Calculated properties

Formula  Symmetry  Theory  Result
BaLiP7  R3m  r2SCAN meta-GGA  volume 27.3 A^3/atom
Ni7Cu  P-6m2  GGA-PBE  mass density 8.93 g/cm^3; energy relative to competing phases 38 meV atom⁻¹; cohesion energy 4.57 eV per atom; electronic DOS g(EF) 1.57 per eV per atom
Al2MnO5  C2/m  r²SCAN+U  volume 9.7 A^3/atom
Rh2Sc6Y  C2/c  GGA-PBE  largest atom-resolved magnetic moment 0.07 μ_B; magnetisation μ0M 0.02 T; modulus of the electron spin polarization P(EF) 1 %; lowest energy among non-FM spin configurations, referenced to FM 1 meV per magnetic atom
CsPb2InO6  C2/m  r2SCAN meta-GGA  heat of formation -1.32 eV per atom
Co2Ca  Fd-3m  r2SCAN meta-GGA  largest atom-resolved magnetic moment 1.80 μ_B; magnetisation μ0M 0.70 T; modulus of the electron spin polarization P(EF) 63 %; lowest energy among non-FM spin configurations, referenced to FM 66 meV per magnetic atom
Fe2Rb3O6  Pm  r²SCAN+U  volume 18.3 A^3/atom
Si2O3(OH)2·2H2O  Cc  r2SCAN meta-GGA  r2SCAN-calculated ε_inf 1.98
Na2CaZn3As4  Imm2  r²SCAN+rVV10  volume 20.2 A^3/atom
Mg3Sn2P4Po  P1  r²SCANh  heat of formation -0.46 eV per atom
HgTl2Se4  I-4  HSE06 hybrid DFT  calculated smallest direct band-gap energy Eg,dir 0.57 eV
Ni2CsF6  Fd-3m  r²SCAN+U  transport spin polarization for the optimal current direction 0.0 %; largest altermagnetic splitting between spin-up and spin-down bands 0.00 eV; average altermagnetic spin splitting 0.000 eV; altermagnetic (AM) stabilisation energy ΔE = min(E_non-AM) − min(EAM) -119.3 meV per magnetic atom
BiY2O3Br3  C2/m  HSE06 hybrid DFT  calculated smallest direct band-gap energy Eg,dir 5.10 eV
Zn4KSb3O12  R3  GGA-PBE  magnetization M 0.00 μ_B/atom
EuNaPO4  C2/m  r2SCAN meta-GGA  mass density 4.86 g/cm^3; energy relative to competing phases 41 meV atom⁻¹; cohesion energy 5.36 eV per atom
Ta3SBr7  Cm  r²SCAN+rVV10  calculated smallest direct band-gap energy Eg,dir 1.01 eV